First-principles data

When an interstitial B atom in AlRuO4 in P2_1/c, no. 14 is calculated with DFT-r2SCAN, the single-atom boron binding energy in the host is 4.66 eV, the effective volume of one added boron atom is 4.5 Å^3 and the total magnetic moment of the cell with one extra B atom relative to the pristine cell is 1 μ_B.
We ran DFT-r2SCAN on interstitial B in W5N6 in P63/mcm (remark: with one N atom pushed out of its site) and found that its single-atom boron binding energy in the host is -2.57 eV and its effective volume of one added boron atom is 10.8 Å^3.